First-principles data

MoN6W5 [P3m1] by HSE -> density of states within about 0.4 eV of the Fermi level 0.544 states/eV per atom
Cl2I2K2Mg [I4/mmm] by MACE-MPA-0 (machine-learned potential) -> elastic constant C44 7.92 GPa, Poisson's ratio (Hill average) 0.268, longitudinal speed of sound in a polycrystal 3.200 km/s, transverse speed of sound in a polycrystal 1.801 km/s, elastic Debye temperature 185.4 K
Cd5Be2Se2Te5 [R3m] by GGA-PBEsol -> mean electron mass 0.10 electron masses
CsGeF3 [R3c] by GGA-PBEsol -> lowest optical phonon at the zone centre (negative if imaginary) 47.63 cm⁻¹, mean electronic relative permittivity 2.600, long-wavelength refractive index (mean over directions) 1.613, birefringence (extraordinary less ordinary index) 0.007
FeMoP2Sr [I-4m2] by HSE -> bulk modulus 86 GPa
LiY2RuO6 [C2/m], at 20 GPa by GGA-PBEsol -> volume 9.8 Å³ per atom
F6GaTl [R-3] by DFT-LDA (remark: doubtful) -> hole mass (harmonic mean over directions) 2.696 m_e
GePb7Sn8 [P-4], P = 0.5 GPa by r²SCAN -> volume 36.9 Å³ per atom
CrRh3 [Pm-3m], biaxially strained by -1% in the (001) plane by DFT-LDA -> volume 12.7 Å³ per atom
O6PbTeW [P3] by GGA-PBEsol (remark: doubtful: two programs disagree under PBEsol) -> mean electron mass 1.28 electron masses
HfIr8Mg3 [P3m1], in the unit cell of Mg3HfCo8 by MS-B86bl -> density of states within about 0.4 eV of the Fermi level 0.442 states/eV per atom
Pd2AuNiSn4 [P-3m1] by MACE-MPA-0 (machine-learned potential) -> shear modulus (Hill average) 27.82 GPa, Young's modulus (Hill average) 75.41 GPa, elastic constant C11 112.3 GPa, elastic constant C12 80.99 GPa, elastic constant C13 61.89 GPa, elastic constant C33 150.5 GPa
Nb2TaSiGe5 [C2] by GGA-PBEsol -> density of states within about 0.2 eV of the Fermi level 0.387 states/eV per atom
ordered MnAl1.5Ga1.5 [C222], biaxially strained by +2.4% in the (001) plane by HSE -> net moment 0.93 μB per atom
Au3Ni5 [I-4m2], ferromagnetic by BLYP -> net moment 0.28 μB per atom
CoO2Pd delafossite, -1% strain applied along the [0001] axis by MACE-MPA-0 (machine-learned potential) -> volume 11.0 Å³ per atom
Fe2InO6Ta [R3] by r²SCAN-L -> theoretical band gap 0.00 eV
NbW5Mo [Fmm2], +2% biaxial strain in the (010) plane by HSE03 -> density of states within about 0.2 eV of the Fermi level 0.367 states/eV per atom
Sr2Au3Ag4 [Fmmm], +1.5% uniaxial strain along [001] by SCAN+rVV10 -> density of states within about 0.2 eV of the Fermi level 0.328 states/eV per atom
Cl6CrCs2In [Fm-3m], in the unit cell of Cs2InCrBr6 by r²SCAN50 -> theoretical band gap 5.56 eV
BiNaO6Sn2 [C2/m] by GGA-PBEsol -> lowest optical phonon at the zone centre (negative if imaginary) -49.00 cm⁻¹, mean electronic relative permittivity 4.576, long-wavelength refractive index (mean over directions) 2.139
BaCa2Cu2Si2 [R-3m] by GGA-PBEsol -> energy of formation -0.34 eV per atom
BC2Sc2W2 [P1] by DFT-LDA -> density of states within about 0.4 eV of the Fermi level 0.440 states/eV per atom
Ir2Mg3Sc3 [P-62m] by DFT-LDA -> energy of formation -0.52 eV per atom
PuIr3B2 [P6/mmm] by MS-PBEl -> net moment 0.85 μB per atom
Al4C5Zr2 [R-3m], +1.5% strain applied along the [1-100] axis by DFT-LDA -> theoretical band gap 0.00 eV
Cu2GeMgTe4 [Amm2] by GGA-PBEsol -> volume 28.1 Å³ per atom
CoMn2O6Ti [R3] by r²SCAN -> lowest optical phonon at the zone centre (negative if imaginary) 165.4 cm⁻¹
Al4N2PSb [R3m] by r²SCAN+rVV10 -> lattice constant a 3.211 Å, lattice constant c 43.87 Å, density 3.672 g/cm³, mean distance to the nearest neighbour 2.103 Å
MnNiP [P4/nmm] by r²SCAN+rVV10 -> net moment 1.04 μB per atom
HfO6PbTi2 [Fm-3m], P = 8 GPa by GGA-PBEsol (remark: doubtful) -> net moment 0.10 μB per atom
AlC2Cr2Mo [P6_3/mmc] by r²SCAN -> elastic constant C13 79.92 GPa, elastic constant C33 300.8 GPa, elastic constant C44 109.0 GPa, largest spin moment on one atom 1.936 μB, Poisson's ratio (Hill average) 0.220, longitudinal speed of sound in a polycrystal 7.201 km/s